1. SrMgAg4Zn2 [#166]: r²SCAN average atomic basin volume of strontium from Bader analysis 20.7 Å³, average atomic basin volume of magnesium from Bader analysis 6.0 Å³, average atomic basin volume of silver from Bader analysis 25.1 Å³, average atomic basin volume of zinc from Bader analysis 17.8 Å³
2. KCo2Cr3S8 [#12]: r²SCAN average atomic basin volume of potassium from Bader analysis 20.5 Å³, average atomic basin volume of cobalt from Bader analysis 9.3 Å³, average atomic basin volume of chromium from Bader analysis 9.4 Å³, average atomic basin volume of sulfur from Bader analysis 22.0 Å³
3. CuAg8 [Immm]: r²SCAN average atomic basin volume of copper from Bader analysis 13.6 Å³, average atomic basin volume of silver from Bader analysis 17.1 Å³
4. RbNa2MnBr6 [#1]: r2SCAN+U+rVV10 average atomic basin volume of rubidium from Bader analysis 29.3 Å³, average atomic basin volume of sodium from Bader analysis 9.9 Å³, average atomic basin volume of manganese from Bader analysis 12.4 Å³, average atomic basin volume of bromine from Bader analysis 40.7 Å³
5. Pd3AuGa2 [Ibam]: r²SCAN average atomic basin volume of palladium from Bader analysis 17.5 Å³, average atomic basin volume of gold from Bader analysis 17.7 Å³, average atomic basin volume of gallium from Bader analysis 12.3 Å³
6. FeTiF6 [P-1]: r2SCAN+U average atomic basin volume of iron from Bader analysis 9.5 Å³, average atomic basin volume of titanium from Bader analysis 6.5 Å³, average atomic basin volume of fluorine from Bader analysis 15.0 Å³
7. Ca3Mg2Au2P4 [#164]: r²SCAN average atomic basin volume of calcium from Bader analysis 13.7 Å³, average atomic basin volume of magnesium from Bader analysis 6.5 Å³, average atomic basin volume of gold from Bader analysis 25.1 Å³, average atomic basin volume of phosphorus from Bader analysis 32.2 Å³
8. CaZn2 [Imma]: r²SCAN average atomic basin volume of calcium from Bader analysis 14.7 Å³, average atomic basin volume of zinc from Bader analysis 23.6 Å³
9. neodymium pentaphosphate [#14]: r²SCAN average atomic basin volume of neodymium from Bader analysis 16.1 Å³, average atomic basin volume of phosphorus from Bader analysis 2.9 Å³, average atomic basin volume of oxygen from Bader analysis 16.1 Å³
10. ordered Sr0.25Ca0.75Mg2 [#160]: r²SCAN average atomic basin volume of strontium from Bader analysis 23.9 Å³, average atomic basin volume of calcium from Bader analysis 18.5 Å³, average atomic basin volume of magnesium from Bader analysis 33.7 Å³
11. Hf2IrCu [#11]: r²SCAN average atomic basin volume of hafnium from Bader analysis 13.9 Å³, average atomic basin volume of iridium from Bader analysis 25.5 Å³, average atomic basin volume of copper from Bader analysis 16.7 Å³
12. CaLaRh4Ge4 [#123]: r²SCAN average atomic basin volume of calcium from Bader analysis 13.5 Å³, average atomic basin volume of lanthanum from Bader analysis 21.1 Å³, average atomic basin volume of rhodium from Bader analysis 19.2 Å³, average atomic basin volume of germanium from Bader analysis 17.8 Å³
13. CaNi3Si2 [#12]: r²SCAN average atomic basin volume of calcium from Bader analysis 13.3 Å³, average atomic basin volume of nickel from Bader analysis 13.8 Å³, average atomic basin volume of silicon from Bader analysis 16.4 Å³
14. BaBi2 [#11]: r2SCAN+rVV10 average atomic basin volume of barium from Bader analysis 29.2 Å³, average atomic basin volume of bismuth from Bader analysis 41.5 Å³
15. YAuAl [P-62m]: r²SCAN average atomic basin volume of yttrium from Bader analysis 15.4 Å³, average atomic basin volume of gold from Bader analysis 33.4 Å³, average atomic basin volume of aluminum from Bader analysis 13.5 Å³
16. LaCu2ScO2Se2 [#99]: r²SCAN average atomic basin volume of lanthanum from Bader analysis 18.5 Å³, average atomic basin volume of copper from Bader analysis 13.2 Å³, average atomic basin volume of scandium from Bader analysis 10.3 Å³, average atomic basin volume of oxygen from Bader analysis 12.6 Å³, average atomic basin volume of selenium from Bader analysis 25.9 Å³